Simulation summary

Formula  Symmetry  System  Method  Remark  Result
F adsorbed on clean ZrN(100), coverage 4.8 nm⁻²  -  0.84 nm² cell  rev-vdW-DF2//r2SCAN+rVV10  -  electronic work function 5.47 eV; work function change relative to the unmodified surface 2.75 eV
NiSi(010) (Pnma, b < a and b < c) with 21.3 O atoms per nm² adsorbed on the clean surface  -  1.13 nm² cell  rev-vdW-DF2//r2SCAN+rVV10  a rebuilt layer, which a real surface needn't reach; the starting surface has a lower form  electronic work function 5.57 eV; work function change relative to the unmodified surface 0.70 eV
tetragonal tantalum arsenide  I41md, No. 109  free-standing [110] nanowire (d = 1.62 nm), 58 atoms per repeat, as Ta29As29  PBEsol on rescaled r2SCAN geometries  this method missed its lab check on elements' work functions; partly reconstructed from the ideal cut; a lower structure may have been missed  workfunction ϕ 4.56 eV
initially clean Ru(10-10) after adsorption of 4.4 I atoms per nm²  -  0.92 nm² cell  r2SCAN+rVV10  r2SCAN+rVV10's magnetism here may be an artefact; this method missed its lab check on level shifts  electronic work function 4.78 eV; work function change relative to the unmodified surface -0.08 eV
one V atom on a free-standing 1H-TaS2 sheet with an O impurity on one S site of the upper surface  -  where it lands from above, in a periodic sheet of 48 atoms  rev-vdW-DF2  -  adatom-side work function 5.54 eV
NbP  I41md  free-standing 1.58 nm diameter [110] nanowire, 58 atoms per repeat, as Nb29P29  PBEsol on rescaled r2SCAN geometries  this method missed its lab check on elements' work functions; partly reconstructed from the ideal cut  workfunction ϕ 4.21 eV
Si adatoms on Al/Cu-terminated η2-CuAl(001), axes b < c < a  -  1.23 nm² cell  rev-vdW-DF2  lies above a mixture of thinner and denser layers in rev-vdW-DF2  work function at an adsorbate density of 8.1 nm⁻² 4.60 eV; mean Bader charge per adsorbate at 8.1 per nm² -0.41 e
WSi2  I4/mmm  free-standing 2.95 nm thick (110) film, 13 atomic layers  PBEsol on rescaled r2SCAN geometries  this method missed its lab check on elements' work functions  workfunction ϕ 4.38 eV
initially clean Nb(110) after adsorption of 13.0 O atoms per nm²  -  0.92 nm² cell  RPBE//r2SCAN+rVV10  r2SCAN+rVV10 missed its lab check on level shifts  electronic work function 4.46 eV; work function change relative to the unmodified surface 0.08 eV
tetragonal diplatinum silicide  I4/mmm, No. 139  unsupported (101) film with a thickness of 0.66 nm, made, 6 atomic layers, both faces Pt-terminated and cut 0.82 Å above the next Si layer  r2SCAN  this method missed its lab check on elements' work functions  workfunction ϕ 4.96 eV
initially clean Rh(111) after adsorption of 24.1 O atoms per nm²  -  0.75 nm² cell  r2SCAN+rVV10  a rebuilt layer, which a real surface needn't reach; r2SCAN+rVV10's magnetism here may be an artefact; this method missed its lab check on level shifts  electronic work function 5.81 eV; work function change relative to the unmodified surface 0.57 eV
ScAl  Pm-3m  free-standing 0.77 nm diameter [111] nanowire, 14 atoms per repeat, as Al7Sc7  r2SCAN  this method missed its lab check on elements' work functions; partly reconstructed from the ideal cut; magnetic here, unlike the bulk, perhaps spuriously  workfunction ϕ 3.52 eV
adlayer of atomic Al on Al/Cu-terminated θ-CuAl2(101)  -  1.41 nm² cell  rev-vdW-DF2  -  work function at an adsorbate density of 12.8 nm⁻² 4.34 eV; mean Bader charge per adsorbate at 12.8 per nm² 0.18 e; work function at an adsorbate density of 14.9 nm⁻² 4.21 eV; mean Bader charge per adsorbate at 14.9 per nm² 0.15 e
initially clean Ag(111) after adsorption of 1.2 Br atoms per nm²  -  0.86 nm² cell  r2SCAN+rVV10  this method missed its lab check on level shifts  electronic work function 4.83 eV; work function change relative to the unmodified surface 0.32 eV
initially bare Al(100), after adsorbing 9.4 N per nm²  -  1.27 nm² cell  r2SCAN+rVV10  a rebuilt layer, which a real surface needn't reach; this method missed its lab check on level shifts  electronic work function 3.76 eV; work function change relative to the unmodified surface -0.66 eV
orthorhombic titanium disilicide  Cmcm, No. 63  free-standing [001] nanowire (d = 0.45 nm), 4 atoms per repeat, as TiSi3  PBEsol on rescaled r2SCAN geometries  this method missed its lab check on elements' work functions; partly reconstructed from the ideal cut  workfunction ϕ 4.20 eV
cubic nickel  Fm-3m, No. 225  unsupported (110) film with a thickness of 1.1 nm, made, 9 atomic layers  RPBE on rescaled PBEsol geometries  this method missed its lab check on elements' work functions  workfunction ϕ 4.30 eV
Au  Fm-3m  free-standing 1.19 nm thick (111) film, 5 atomic layers, with 6.8 H atoms/nm² adsorbed in an ordered layer on the top face  PBEsol on rescaled r2SCAN geometries  this method missed its lab check on elements' work functions  electron work function W, mean of the top and bottom sides 5.17 eV
SiCl on Ti5Si3(0001) with mixed Si/Ti termination  -  1.44 nm² cell  rev-vdW-DF2  at best metastable in rev-vdW-DF2  work function at an adsorbate density of 6.9 nm⁻² 5.46 eV; mean Bader charge per adsorbate at 6.9 per nm² -0.36 e; work function at an adsorbate density of 9.0 nm⁻² 5.52 eV; mean Bader charge per adsorbate at 9.0 per nm² -0.28 e
orthorhombic palladium monosilicide  Pnma, No. 62  free-standing [001] nanowire (d = 0.86 nm), 24 atoms per repeat, as Pd12Si12  PBEsol on rescaled r2SCAN geometries  this method missed its lab check on elements' work functions; partly reconstructed from the ideal cut  workfunction ϕ 4.79 eV
tetragonal titanium aluminide  P4/mmm, No. 123  free-standing [100] nanowire (d = 0.56 nm), indices of the four-atom cell, 6 atoms per repeat, as Al3Ti3  PBEsol on rescaled r2SCAN geometries  this method missed its lab check on elements' work functions  workfunction ϕ 3.72 eV
Al3Hf  I4/mmm  free-standing 0.94 nm thick (112) film, D022 structure, 4 atomic layers  r2SCAN  this method missed its lab check on elements' work functions  workfunction ϕ 4.15 eV
cubic Os-Al compound OsAl  Pm-3m, No. 221  unsupported (100) film with a thickness of 1.05 nm, made, 7 atomic layers, both faces Al-terminated  RPBE on rescaled r2SCAN geometries  this method missed its lab check on elements' work functions  workfunction ϕ 3.02 eV
AlCl-covered Al-terminated NiAl(100)  -  1.0 nm² cell  rev-vdW-DF2  -  work function at an adsorbate density of 1.0 nm⁻² 5.10 eV; mean Bader charge per adsorbate at 1.0 per nm² -0.09 e; work function at an adsorbate density of 3.0 nm⁻² 5.02 eV; mean Bader charge per adsorbate at 3.0 per nm² -0.35 e; work function at an adsorbate density of 4.0 nm⁻² 5.34 eV; mean Bader charge per adsorbate at 4.0 per nm² -0.31 e